DFT results

quartz-type GeO2, complex formed by a missing O atom and Hf at the Ge position, lowest-energy configuration for each charge state by r2SCAN (remark: not checked against measurements) → lowest principal value of the defect elastic dipole, q = +2, Fermi energy at the valence-band maximum (expansion positive) -3.1 eV, middle principal elastic dipole moment at charge +2, Fermi level at VBM (sign convention: positive expands the crystal) 0.7 eV, largest principal value of the elastic dipole tensor in charge state +2 with the Fermi level at the VBM (positive for lattice expansion) 10.8 eV
2H-AlN, complex formed by S at the N position and Li at the Al position, lowest-energy configuration for each charge state by HSE06 (remark: not checked against measurements) → lowest principal value of the defect elastic dipole, q = -1, Fermi energy at the valence-band maximum (expansion positive) 10.0 eV, middle principal elastic dipole moment at charge -1, Fermi level at VBM (sign convention: positive expands the crystal) 20.6 eV, largest principal value of the elastic dipole tensor in charge state -1 with the Fermi level at the VBM (positive for lattice expansion) 21.5 eV
monoclinic ZrO2 [P21/c], La on Zr's site next to N on O's site, in its lowest form at each charge by DD-r2SCAN (remark: the supercell may bias an open shell's anisotropy; not checked against measurements) → lowest principal value of the defect elastic dipole, q = +3, Fermi energy at the valence-band maximum (expansion positive) 17.7 eV, middle principal elastic dipole moment at charge +3, Fermi level at VBM (sign convention: positive expands the crystal) 25.0 eV, largest principal value of the elastic dipole tensor in charge state +3 with the Fermi level at the VBM (positive for lattice expansion) 32.3 eV
hafnon (HfSiO4), complex formed by Ti at the Hf position and F at the O position, lowest-energy configuration for each charge state by r2SCAN (remark: the supercell may bias an open shell's anisotropy; not checked against measurements) → P_min (q = 0), lowest principal value of the elastic dipole tensor Pij (P > 0 for expansion) -5.1 eV, intermediate eigenvalue of the elastic dipole tensor in charge state 0 (positive for lattice expansion) -0.9 eV, largest principal value of the elastic dipole tensor in charge state 0 (positive for lattice expansion) 2.9 eV